Simulation summary

hybrid DFT (HSE06) predicts that Bi3RuO7 [C2221] has a calculated Eg^dir of 1.04 eV and a calculated band gap including spin-orbit coupling of 0.94 eV.
hybrid DFT (HSE06) gives Bi3SbSe6 [P21/m] a calculated Eg^dir of 1.22 eV.
HSE06+D3 gives CaGeBr4 [R-3m] a calculated Eg^dir of 3.29 eV, a calculated band gap including spin-orbit coupling of 2.94 eV, a volumetric mass density of 4.02 g/cm^3 and an energy above the convex hull of competing phases of 15 meV per atom.
hybrid DFT (HSE06) gives ordered Mg0.5Zn0.5Te [P-4m2] a calculated Eg^dir of 2.55 eV and a calculated band gap including spin-orbit coupling of 2.25 eV.
hybrid DFT (HSE06) gives LiScS2 [R-3m] a calculated Eg^dir of 3.64 eV.
hybrid DFT (HSE06) predicts that SrBi2Te4 [R-3m] has a calculated Eg^dir of 1.26 eV.
hybrid DFT (HSE06) predicts that AgPtPS2 [Cmc21] has a calculated Eg^dir of 1.32 eV and a calculated band gap including spin-orbit coupling of 0.96 eV.
hybrid DFT (HSE06) predicts that Hg5I2 [C2/m] has a calculated Eg^dir of 1.37 eV and a calculated band gap including spin-orbit coupling of 0.80 eV.
DFT (PBEsol) predicts that forsterite (Mg2SiO4) [Pnma] has a calculated Eg^dir of 4.71 eV. In the lab, it shows a band gap of 7.8 eV (forsterite).
hybrid DFT (HSE06) gives La3BeAlS7 [P63] a calculated Eg^dir of 3.99 eV and a calculated band gap including spin-orbit coupling of 3.78 eV.
r2SCAN+U predicts that In3CrF6 [R-3] has a calculated Eg^dir of 1.52 eV.
hybrid DFT (HSE06) predicts that cubic perovskite lead zirconium oxide has a calculated Eg^dir of 3.48 eV.
hybrid DFT (HSE06) gives YNb3O9 [C2/c] a calculated Eg^dir of 5.42 eV.
hybrid DFT (HSE06) predicts that ordered Ba0.5Sr0.5O [I41/amd] has a calculated Eg^dir of 3.80 eV.
hybrid DFT (HSE06) gives Ba2Si5N8 [Pmn21] a calculated Eg^dir of 4.16 eV, a volumetric mass density of 4.65 g/cm^3 and an energy above the convex hull of competing phases of -18 meV per atom. As measured, it has an optical gap of 4.0 eV (approximate, reflection spectra).
hybrid DFT (HSE06) predicts that CaMgO2 (calcium magnesium oxide) [R-3m] has a calculated Eg^dir of 6.05 eV.